First-principles data

According to r²SCAN+rVV10, Sm6Ge3Se14 (space group P3) has a G-modulus of 30 GPa and a Young's modulus of 78 GPa. According to DFT-r2SCAN, BiNaCs2Cl6 (space group Fm-3m) has a G-modulus of 11 GPa and a Young's modulus of 29 GPa. According to DFT-r2SCAN, the Ni2Hf2Si3(010) surface (space group C2/m) (non-spin-polarized) has a work function Φ of 4.5 eV. At the DFT-r2SCAN level, VTlS2 (space group Amm2) shows a G-modulus of 18 GPa and a Young's modulus of 48 GPa. According to DFT-r2SCAN, NiLaSi2 (space group Cmcm) has a hardening of the highest Raman-active phonon for 1% linear compression of 21.7 cm^-1. At the DFT-HSE06 level, MgCN2 (space group R-3m) (temperature: 300) shows a lattice thermal conductivity along the c axis at 300 K (BTE, HSE06) of 26.23 W/(m K). At the strained cells' levels (r²SCAN, without spin-orbit coupling) level, GaLiTeS (space group I212121) shows an electron DP constant of 1.9 eV. At the r²SCAN+U level, Pb3CrO6 (space group Cmc21) shows a formation energy from the elements of -1.6 eV per atom. At the r²SCAN+rVV10 level, Sn3TlTe4 (space group Cmmm) shows an average volume per atom of 32 Å3/atom. According to DFT-r2SCAN, Al2CoTa3C (space group Fd-3m) has a net magnetization of 0.0 Bohr magnetons per atom. At the DFT-r2SCAN level, NbZrB3 (space group Cmcm) shows a bulk resistivity at room temperature of 10 micro-ohm cm. According to DFT-r2SCAN, Ba3Ca4 (space group I4/mmm) has an average volume per atom of 52 Å3/atom. According to DD-r²SCANH with spin-orbit coupling, MoCa3N4 (space group Pmn21) has an E_g^dir − E_g (DD-r2SCANH) of 0.00 eV. According to Boltzmann equation in the hybrid HSE06, BiMg3Sb (space group P3m1) has an avg. phonon linewidth/frequency (300 K, BTE, HSE06) of 10.90 %. At the r²SCAN+U level, BaY2CoO5 (space group Immm) shows a B_0 of 142 GPa. According to r²SCAN+rVV10, CsAgTe2 (space group C2/m) has an average volume per atom of 36 Å3/atom.